{"formula": "CuAgBr2", "sg": "#115", "xc": "GFN1-xTB (tight binding)", "remark": "doubtful: the cell and its end members may not have kept one structure", "ΔE_mix vs. F-43m CuBr and F-43m AgBr [meV atom⁻¹]": -15.15}